Simulation summary

1. tetragonal TaPt2 (001) surface in I4/mmm, t_film = 12.6 Å: OFR2 density of states N(E) averaged over approximately E_F ± 0.2 eV 0.558 states/eV per atom
2. phosphorus, substitutional Te in a sheet, 1 of 48 replaced: MACE-MPA-0 (machine-learned potential) (remark: doubtful: it relaxed to a cell whose proportions differ from the given one's by over 8%) substitutional energy 0.80 eV